DFT results

TlGeTe3 in R-3, no. 148
functional: r2SCAN+rVV10
calculated density: 6.78 g/cm^3
decomposition energy (negative if stable): 81 meV/atom
cohesive energy: 2.86 eV atom⁻¹

W4Al in R-3m, no. 166
functional: GGA-PBE
calculated density: 15.94 g/cm^3
cohesive energy: 7.40 eV atom⁻¹
N(EF): 0.50 per eV per atom

Ge(OH)2 in P-3m1, no. 164
functional: r2SCAN+rVV10
calculated density: 3.49 g/cm^3
decomposition energy (negative if stable): 407 meV/atom
cohesive energy: 3.69 eV atom⁻¹

Co2AsO6 in C2/m, no. 12
functional: r2SCAN meta-GGA
calculated density: 5.01 g/cm^3
decomposition energy (negative if stable): 43 meV/atom
cohesive energy: 4.46 eV atom⁻¹

RaLaMn2O5 in Pmc2_1, no. 26
functional: r2SCAN meta-GGA
calculated density: 7.19 g/cm^3
decomposition energy (negative if stable): 79 meV/atom
cohesive energy: 5.57 eV atom⁻¹

CoNbCl6 in P312, no. 149
functional: r2SCAN+U
calculated density: 2.87 g/cm^3
decomposition energy (negative if stable): 39 meV/atom

ScCoGa in Pnma
functional: r2SCAN meta-GGA
calculated density: 6.06 g/cm^3
decomposition energy (negative if stable): 37 meV/atom
cohesive energy: 4.34 eV atom⁻¹
N(EF): 0.75 per eV per atom

Gd3Co7B2 in R-3m
functional: r2SCAN meta-GGA
calculated density: 9.51 g/cm^3
decomposition energy (negative if stable): 64 meV/atom
cohesive energy: 4.98 eV atom⁻¹
N(EF): 0.91 per eV per atom